First-principles data

Compound; Symmetry; Case; Functional; Remark; Result
isolated HfO₂(101) slab of 6 cation layers cleaved from the bulk polar orthorhombic Pmn21 phase; -; planes indexed in a 3.4 Å × 5.1 Å × 3.8 Å cell, F⁻ adsorbates (positive face) and O-site F (negative face), each at a coverage of 1 per 26 Å² cell; r2SCAN+rVV10; "not checked against measurements; it may have no barrier to the lower form; only metastable"; "mean bond length in cation layer 1 (counted from the polarization's positive face) 2.060 Å; mean bond length in cation layer 2 (counted from the polarization's positive face) 2.134 Å; mean bond length in cation layer 3 (counted from the polarization's positive face) 2.131 Å; mean bond length in cation layer 4 (counted from the polarization's positive face) 2.132 Å; mean bond length in cation layer 5 (counted from the polarization's positive face) 2.133 Å; mean bond length in cation layer 6 (counted from the polarization's positive face) 2.086 Å"
gas-phase reaction SiMe(NH2)3 → SiMe(NH2)2 + NH2; -; -; CCSD(T)//PBE0-D3(BJ); not checked against measurements; bond dissociation enthalpy at 298 K 466.6 kJ/mol
glassy In₂O₃; -; "O atom (bonded to 3 In; 3.93 Å from the defect) at interstitial H (charge -1; as H on metal; nearest metals In at 1.9 Å, In at 2.0 Å, In at 2.9 Å, In at 3.0 Å and In at 3.2 Å)"; r2SCAN meta-GGA; "not checked against measurements; a learned potential made the glass; usually not the lowest form at this charge; without the cell's charged background, about 0.2 eV higher per unit of positive charge; with the core hole its sign may differ"; "initial-state O 1s binding-energy shift (relative to its element's mean in the defect-free film) -0.64 eV; initial-state O 1s binding-energy shift (relative to the same atom without the defect) -0.19 eV"
HfZrO₄ (HZO); #65; W_Hf center, at the chemical-potential limit giving the lowest formation energy, Δμ(W) = 0 eV, Δμ(Hf) = -5.11 eV (elemental references); r2SCAN with HSE06 band edges; "the host itself is unstable; the chemical potentials are unsure; not checked against measurements"; "formation energy with Fermi level at valence band top (charge +2) -5.83 eV; formation energy with Fermi level at valence band top (charge +1) -2.84 eV; formation energy with Fermi level at valence band top (charge 0) 0.73 eV; formation energy with Fermi level at valence band top (charge -1) 4.70 eV; formation energy with Fermi level in mid gap -0.53 eV"
the gas-phase reaction Al(Me-amd)Cl2 → AlCl2 + Me-amd; -; Me-amd: N,N'-dimethylacetamidinate; PBE0-D3(BJ); not checked against measurements; "reaction enthalpy at 298 K 498.5 kJ/mol; reaction entropy at 298 K and 1 bar 186 J/(mol K)"
CaCu5-type LaCu5; P6/mmm; -; TASK; not checked against measurements; "product ρλ of resistivity and mean free path (constant mean free path, along a) 13.7 ×10⁻¹⁶ Ω m²; product ρλ of resistivity and mean free path (constant mean free path, along c) 6.46 ×10⁻¹⁶ Ω m²; product ρλ of resistivity and mean free path (constant mean free path, averaged over directions) 9.98 ×10⁻¹⁶ Ω m²"
amorphous phase of In-Ga-Zn-O with 2:1:2 cation stoichiometry; -; "O atom (bonded to 2 Ga and 1 Zn; 2.86 Å from the defect) at an O vacancy holding one H (charge -1; as H on metal; the missing O was bonded to 1 In, 1 Ga and 2 Zn; nearest metals Ga at 1.5 Å, In at 1.9 Å, Zn at 2.2 Å, In at 3.0 Å and In at 3.6 Å)"; LAK on r2SCAN geometries; "such values missed their lab check; a learned potential made the glass; metals trap two of the electrons, and in HSE06 such forms are almost never as stable as charge +1"; quadrupole coupling C_Q of ¹⁷O 4.95 MHz
Pca2₁ HfO₂ with 6.25% Al on cation sites, compensated by vacancies on 1.56% of O sites; -; (111) epitaxial film, -1% biaxial strain, alloy modeled by one Hf₃₀Al₂O₆₃ SQS, polarization reversal of 32 formula units along the lowest path found without constraints; HSE06 on r2SCAN+rVV10 geometries; the saddle is unconfirmed; theoretical band gap (at the transition state) 5.96 eV
Si (silicon); #227; lattice Si atom given an initial recoil energy, E_PKA = 24.8 eV, one run, T = 0 K, 144 atoms, CN = 4 (Si), initial velocity along [0.33 0.32 1], 30° off the PKA→bonded neighbor vector, impact parameter b = 1.2 Å to Si 2.0 Å ahead; r2SCAN molecular dynamics; -; "distance of the struck atom from its site (at 3.47 fs) 0.45 Å; distance of the struck atom from its site (at 5.28 fs) 0.67 Å; distance of the struck atom from its site (at 7.2 fs) 0.89 Å; distance of the struck atom from its site (at 11.67 fs) 1.32 Å; distance of the struck atom from its site (at 16.75 fs) 1.72 Å; distance of the struck atom from its site (at 24.58 fs) 2.35 Å"
gas-phase reaction NbCl4I → NbCl4 + I; -; -; a collision-limit estimate on CCSD(T)//PBE0-D3(BJ); not checked against measurements; "log10 of an upper bound on the high-pressure rate constant in s⁻¹ (200 °C) 1.0; log10 of an upper bound on the high-pressure rate constant in s⁻¹ (300 °C) 3.7; log10 of an upper bound on the high-pressure rate constant in s⁻¹ (400 °C) 5.6"
F-43m SiGe containing 7.3×10²⁰ cm⁻³ of N_Si defects (3.12% of Si sites); -; ordered alloy, periodic dopants in charge state q = 0, undoped lattice parameters from r2SCAN, w/o SOC; TASK on r2SCAN geometries; not checked against measurements; "shift on doping of the lowest level into which the conduction band edge splits -0.551 eV; spectral weight of the lowest level into which the conduction band edge splits 9 %; shift on doping of the second-lowest level into which the conduction band edge splits 0.010 eV; spectral weight of the second-lowest level into which the conduction band edge splits 57 %; shift on doping of the third-lowest level into which the conduction band edge splits 0.157 eV; spectral weight of the third-lowest level into which the conduction band edge splits 31 %"
low-density a-InGaZnO₄ (ρ = 4.75 g/cm³); -; Zn atom (bonded to 4 O at 1.91 to 2.05 Å), pristine structure from quench run 2; r2SCAN with semicore states; "such values missed their lab check; a learned potential made the glass"; quadrupole coupling C_Q of ⁶⁷Zn -19.0 MHz
gaseous Ir(Me-amd)2⁻; -; anion of: bis(N,N'-dimethylacetamidinato)iridium; ωB97M-V//ωB97X-D3(BJ); more diffuse functions might bind the anion more; ground-state spin multiplicity 1
4H-SiC; P63mc; B on C's site next to B on Si's site, 4H polytype, charge -1, spin 1/2, on the hexagonal site of Si and the quasi-cubic site of C, about Cs symmetry, nucleus: Si with 3 C at 1.89 to 1.91 Å and 1 B at 1.94 Å, 1.94 Å from the atom with the most spin; HSE06 hybrid DFT; the isotropic part lacks core polarization; "isotropic ²⁹Si hyperfine coupling a 14.2 MHz; axial ²⁹Si hyperfine coupling b (A∥ = a + 2b) -0.93 MHz"
the reaction cyclo[CH(CH(CH3)2)CH2CH2CH(CH3)CH2CH2]* → cyclo[C(CH(CH3)2)CH2CH2CH(CH3)CH2CH2]* + H* on Ru(10-15); -; -; harmonic transition-state theory on optB88-vdW//rev-vdW-DF2; the same calculation in rev-vdW-DF2 missed its lab check on barriers; "log10 of the forward rate constant in s⁻¹ (200 °C) 5.1; log10 of the forward rate constant in s⁻¹ (300 °C) 6.4; log10 of the forward rate constant in s⁻¹ (400 °C) 7.4; log10 of the backward rate constant in s⁻¹ (300 °C, per site at unit coverages) 4.4; log10 of the reaction probability per collision from the gas (300 °C) 0.0"
substitutional Cl on Ru sites at the RuAl(110)/TaN(0001) interface (WC-type TaN, Ta-terminated); -; solute replacing Ru, d = 0.7 Å from the interface plane, solute density 1/1.51 nm⁻², coincidence cell 6:10, twist 24.7°, ε(TaN) = 1.6%, -0.5%; r2SCAN meta-GGA; "not checked against measurements; an idealized interface, with no sites tried inside the TaN"; segregation energy from a substitutional site in bulk RuAl (negative if bound) -0.46 eV
monoclinic (P21/c) HfO2 with Ce on 6.25% of the cation sites; -; clamped to the polar phase's (001) plane at -2% biaxial strain, in its own lowest orientation, one quasi-random Hf30Ce2O64 cell; r2SCAN+rVV10; -; "mean Born effective charge of Ce 5.51 e; mean Born effective charge of Hf 5.18 e; mean Born effective charge of O -2.60 e"
IrH(PF₃)₃* dissociation into IrH(PF₃)₂* and PF₃* on Ir(111); -; -; RPBE//rev-vdW-DF2; the saddle is mainly another motion than the bond's breaking; activation barrier from the adsorbed reactant 0.04 eV
Ta-terminated rock-salt TaN(111) / C11b MoSi2(110) junction; -; from bottom to top, interface supercell of 7:3 surface cells, strain no more than 2.6%, close-packed rows 19° off those of the crystal before; r2SCAN meta-GGA; an idealized interface; "net Bader charge per area of the lower TaN 3.7 e/nm²; net Bader charge per area of the upper MoSi2 -3.7 e/nm²"
zircon-type hafnium silicate; -; Si_Hf center, charge +1, spin 1/2, about C1 symmetry, nucleus: O with 1 Si at 1.57 Å and 1 Hf at 2.05 Å, 2.57 Å from the atom with the most spin; HSE06 hybrid DFT; a lower, rearranged state exists; "isotropic ¹⁷O hyperfine coupling a -13.3 MHz; axial ¹⁷O hyperfine coupling b (A∥ = a + 2b) -16.3 MHz; quadrupole coupling eQVzz/h of ¹⁷O -3.18 MHz; field-gradient asymmetry η 0.82; net spin on the atom (in its Voronoi cell) 0.094 electrons; net s spin on the atom (in its PAW sphere) 0.002 electrons"
clean copper (111) surface; -; "reaction HfCpCl3 → Hf(C5H5)Cl2* + Cl* (HfCpCl3 = trichloro(cyclopentadienyl)hafnium) at a full inhibitor layer of butanethiol (bound by BuSH → C4H9S* + ½ H2; 6.1 per nm²), less one molecule per cell,, 1.48 nm² surface unit cell"; r2SCAN+rVV10; -; "reacting Hf-Cl distance at the transition state 3.22 Å; reacting Cl-Cu distance at the transition state 2.49 Å"
extra Ga atom in organosilicate glass (SiCOH) with CH₂ as a quarter of its bridges; -; q = +3, midgap Fermi level, mean over the most stable site in each supercell; PBEsol on r2SCAN geometries; "not checked against measurements; the glass is a bond-switching model"; "solution energy (against bulk Ga) 7.47 eV; solution energy (against a free Ga atom) 4.41 eV"
amorphous SiO₂ with 4.1 OH per 100 Å² of surface; -; "reaction [C4H10O3P]* + Ru(PhEt)(Et-chd) → [C4H10O3P]Ru(PhEt)* + Et-chd (Ru(PhEt)(Et-chd) = (1-ethyl-1,4-cyclohexadiene)(ethylbenzene)ruthenium) at a full inhibitor layer of butylphosphonic acid (bound by BuPO3H2 + OH* → PC4H10O3* + H2O; 3.4 per nm²), less one molecule per cell,, 1.45 nm² surface unit cell"; optB88-vdW//r2SCAN+rVV10; "not checked against measurements; from a constrained structure, not a true saddle; one patch of a glass that a learned potential made; the constraint may raise the top; the products lie above the transition state; the slab has a lower form"; transition-state energy (relative to the separated reactants) 0.94 eV
GaN (gallium nitride); -; Cl_N center, defects of charge +2, no scattering by free electrons or holes, mean over crystal directions; HSE06 (partly with r2SCAN force constants) + T-matrix and Boltzmann transport; "the same calculation in r2SCAN missed its lab check on dopants that give free carriers; the defect's scattering is probably a little low"; "threshold defect concentration (lowering the lattice thermal conductivity at 300 K by 10%) 7e+18 cm⁻³; threshold defect concentration (lowering the lattice thermal conductivity at 300 K by 50%) 1.1e+20 cm⁻³"